r2SCAN gives Sn$_{6}$SiS$_{4}$O$_{4}$ in F$\bar{4}$3m (remark: doubtful: it includes the strain energy of another functional's geometry) an enthalpy of mixing ΔH$_{mix}$ from the F$\bar{4}$3m end members Sn$_{6}$SiO$_{8}$ and Sn$_{6}$SiS$_{8}$ of 94.77 meV per atom.